Simulation summary

Crystal  Symmetry  System  Theory  Result  lab value
Ge4Sn2SiC  Pm  -  HSE06  DOS near EF (about ±0.4 eV) 0.142 states/eV per atom; ΔH_mix relative to Ge4Si3C (Pm) and Ge4Sn3C (Pm) 90.99 meV atom⁻¹  -
orthorhombic intermetallic LaAgPt2Zn2  Cccm  cell parameters taken from LaAgPt2Al2  PBEsol  DOS near EF (about ±0.4 eV) 0.473 states/eV per atom  -
cubic barium lead tungsten oxide BaPbW2O6  Fm-3m  -  HSE06  DOS near EF (about ±0.4 eV) 0.294 states/eV per atom; shear modulus (VRH average) 62.55 GPa; Young's modulus E in the Hill approximation 171.2 GPa; highest Γ-point phonon frequency of the simulation cell 625.7 cm⁻¹; Poisson's ratio from the Hill-averaged bulk and shear moduli 0.369; polycrystalline longitudinal sound velocity 5.372 km/s  -
orthorhombic tantalum palladium silicide Ta2PdSi2  Immm  -  HISS  DOS near EF (about ±0.4 eV) 0.209 states/eV per atom  -
hexagonal titanium aluminum nitride Ti3AlN2  P63/mmc  -  r2SCAN+D3(BJ)  DOS near EF (about ±0.4 eV) 0.433 states/eV per atom  -
tetragonal intermetallic TiRu  P4/mmm  -  r2SCAN  DOS near EF (about ±0.4 eV) 0.250 states/eV per atom; free-carrier plasma energy averaged over all directions 4.698 eV; Drude ħω_p (ab-plane component) 4.705 eV; intraband plasma energy for polarisation parallel to the c axis 4.684 eV; mean ρ0 × λ over crystal directions 16.60 10⁻¹⁶ Ω m²; bulk resistivity × MFP, basal plane 16.54 10⁻¹⁶ Ω m²  -
tetragonal intermetallic La6Zn4AlIn  I4/mmm  -  OFR2  DOS near EF (about ±0.4 eV) 0.942 states/eV per atom  -
monoclinic tin selenide Sn5Se6  C2/m  -  r2SCAN+rVV10  DOS near EF (about ±0.4 eV) 0.382 states/eV per atom  -
hexagonal tantalum tin lead selenide Ta3SnPb2Se6  P-62m  -  HSE06  DOS near EF (about ±0.4 eV) 0.351 states/eV per atom; shear modulus (VRH average) 25.43 GPa; Young's modulus E in the Hill approximation 67.12 GPa; highest Γ-point phonon frequency of the simulation cell 285.1 cm⁻¹; ΔH_mix relative to TaSnSe2 (P-6m2) and TaPbSe2 (P-6m2) 1.501 meV atom⁻¹; Poisson's ratio from the Hill-averaged bulk and shear moduli 0.320  -
TaMnIr2  P4/mmm  -  optB88-vdW  DOS near EF (about ±0.4 eV) 0.765 states/eV per atom; spin polarization near the Fermi level -29.24 %; maximum site-projected spin moment 1.906 μ_B  -
magnetite (ferroferric oxide)  Fd-3m  uniaxial [001] strain of +1.5%  r2SCAN+rVV10  DOS near EF (about ±0.4 eV) 0.469 states/eV per atom; spin polarization near the Fermi level -99.86 %; maximum site-projected spin moment 3.958 μ_B; strain energy 1.031 meV atom⁻¹; axial stress under uniaxial loading (tensile positive) 2.104 GPa  unstrained Fe3O4 (Fd-3m): ordered moment = 3.82 μB (for Fe, A site, polarized neutron diffraction)
orthorhombic strontium tantalum oxide SrTaO3  Imma  -  GAM  DOS near EF (about ±0.4 eV) 0.261 states/eV per atom  -
monoclinic hafnium titanium nickel silicide HfTiNi2Si8  P2/m  -  r2SCAN-L  DOS near EF (about ±0.4 eV) 0.373 states/eV per atom  -
orthorhombic intermetallic Mo2Pd5Ir  Amm2  -  PBEsol  DOS near EF (about ±0.4 eV) 0.834 states/eV per atom; shear modulus (VRH average) 97.07 GPa; Young's modulus E in the Hill approximation 258.6 GPa; highest Γ-point phonon frequency of the simulation cell 233.2 cm⁻¹; ΔH_mix relative to MoIr3 (P63/mmc) and MoPd3 (P63/mmc) 13.36 meV atom⁻¹; Poisson's ratio from the Hill-averaged bulk and shear moduli 0.332  -
TiTaC2  P4mm  -  r2SCAN  DOS near EF (about ±0.4 eV) 0.275 states/eV per atom  -
orthorhombic titanium cobalt nitride Ti2CoN  Cmcm  -  HISS  DOS near EF (about ±0.4 eV) 0.465 states/eV per atom  -